Calculated properties

Co2Mn3O8(010) surface (Pmn21, no. 31)
functional: DFT (r2SCAN)
E_surf: 1.1 J/m2

dinitrogen monoxide(201) surface (Pnma, no. 62)
functional: r2SCAN+rVV10
E_surf: 0.1 J/m2

Ti3GeC(010) surface (Cmcm, no. 63)
functional: DFT (r2SCAN)
E_surf: 2.1 J/m2

FeCo2(110) surface (P4/mmm, no. 123)
functional: DFT (r2SCAN)
E_surf: 2.5 J/m2

Hf2Ti2N3 (C2/m), (201) surface
functional: DFT (r2SCAN)
E_surf: 1.9 J/m2

MgPd3Sn(100) surface (Cmcm, no. 63)
functional: DFT (r2SCAN)
E_surf: 1.1 J/m2

ZnAl3(210) surface (Pm-3m, no. 221)
functional: DFT (r2SCAN)
E_surf: 1.0 J/m2

Tm4ZrN5(001) surface (I4/m, no. 87)
functional: DFT (r2SCAN)
E_surf: 1.3 J/m2

ordered Cd0.75Zn0.25S(310) surface (P-43m, no. 215)
functional: DFT (r2SCAN)
remark: perhaps lowered by a distortion
E_surf: 0.7 J/m2

Ag2MgSnTe4(001) surface (I-42m, no. 121)
functional: r2SCAN+rVV10
E_surf: 0.3 J/m2

La3MgN (Pm-3m), (100) surface
functional: DFT (PBEsol)
E_surf: 0.8 J/m2

CsAgThS3 (Cmcm), (010) surface
functional: r2SCAN+rVV10
E_surf: 0.3 J/m2

SrSn3Se4(11-23) surface (R3m, no. 160)
functional: DFT (r2SCAN)
E_surf: 0.3 J/m2

BeCdGe2As4 (I-42m), (114) surface
functional: r2SCAN+rVV10
E_surf: 0.9 J/m2

In3AsTe6(01-1) surface (P-1, no. 2)
functional: r2SCAN+rVV10
remark: perhaps lowered by a distortion
E_surf: 0.2 J/m2

AgGaCr4S8(110) surface (F-43m, no. 216)
functional: DFT (r2SCAN)
E_surf: 0.9 J/m2